r²SCAN predicts that the RhSn2 (311) surface in #64 (outermost layer Sn, subsurface 2 Sn) has a surface energy of 1.0 J m⁻².

r2SCAN+rVV10 with HSE06 band edges predicts that F on O's site in C8H7KO2S in P21/c (site 4e at 0.1 0.06 0.66) (remark: further charges may be stable) has a N_unpaired (q = +1) of 0.00 and a N_unpaired (q = 0) of 1.

HSE06 predicts that an O vacancy defect (v_O) in Te4O9 in #148 (Wyck. 18f, x/a = 0.02, y/b = 0.17, z/c = 0.26) has a (2+/0) thermodynamic transition level above the valence band edge of 1.61 eV and a (2+/0) thermodynamic transition level below the conduction band edge of 1.96 eV.

r2SCAN with HSE06 band edges gives AgScS2 in #164 a p-type pinning energy E_pin(p) − E_VBM of 0.21 eV and an n-type doping limit below the CBM of 0.98 eV.

r2SCAN+rVV10 gives the (112) surface of Ag2CdGeTe4 in I-4 (ending in Te over Ag2CdGe, from the bulk band edges) a VBM depth below vacuum of 5.8 eV.

r²SCAN gives the CrNiP (001) surface in #62 (outermost layer Cr, subsurface P) a scalar surface stress ½ Tr f (positive if tensile) of 1.3 N/m.

r2SCAN+rVV10 with HSE06 band edges gives interstitial H in anti-CdCl2-type Cs2O in R-3m (in the growth that favours it most) (remark: further charges may be stable) a ΔE_f(q = +1) with the Fermi energy at the VBM of -1.39 eV and a ΔE_f(q = -1) with the Fermi energy at the VBM of 3.00 eV.

HSE06 gives a statistically disordered mixed crystal of AgAl(S1−xSex)2 (x = 0.375) in #122 a calculated VBM–CBM gap of 2.7 eV.